Task: estimate the r²SCAN+U+V result for trigonal Mg$_{2}$TiCl$_{6}$ in P-31m (element: Ti).
Answer: average Hubbard interaction ⟨U⟩ by the linear-response (LR) method at the r2SCAN level 4.61 eV and metal–ligand ⟨V⟩ (LR, r2SCAN) 0.37 eV